Computed values

- O4 Ta1 Ti1, film, in (010) orientation,, slab thickness of about 11 Å, indexed in the ordered cell, O atoms nearest the surface replaced with Se: r²SCAN electron work function 4.88 eV
- As1 In3 Sb2 (No. 12): HSE06 electronic density of states near the Fermi level (within about 0.4 eV) 0.311 states/eV per atom
- Ga4 Rh1 Ru2 Sc1 (No. 166), Ge substituting for Ga (next to 6 Ga, 3 Rh, 4 Ru and 1 Sc), substitution level 1/16: WC electronic density of states near the Fermi level (within about 0.4 eV) 0.354 states/eV per atom
- Mg1 Rb2 Se4 Zn2 (No. 12), Cu substituting for Mg, substitution level 1/4: B3LYP calculated width of the largest electronic gap close to E_F 1.644 eV, calculated E_LUMO − E_HOMO 1.644 eV, total spin moment per cell 1 μ_B, largest local magnetic moment (spin contribution) 0.348 μ_B
- Ba2 Ge2 Mg1 Zn1 (No. 12): rev-vdW-DF2 (remark: doubtful: it includes the strain energy of another functional's geometry) alloy formation enthalpy from the P63/mmc parent compounds BaZnGe and BaMgGe 12.32 meV atom⁻¹
- Al1 As1 Ga3 P3 (No. 25): HSE06 lattice parameter a 3.904 Å, unit-cell edge length b 3.904 Å, lattice parameter c 22.07 Å, theoretical density 3.989 g/cc, mean nearest-neighbour distance 2.386 Å, shortest interatomic distance 2.375 Å
- titanium(IV) sulfide (No. 12), atomically thin sheet, 2-layer stack: HSE06+D3(BJ) calculated smallest direct gap 1.155 eV
- (001)-oriented Au1 Co8 surface (No. 139), slab thickness = 7.1 Å: HSE06 (remark: doubtful: the run may have ended in a false, metastable or unconverged electronic or spin state) electron work function 4.28 eV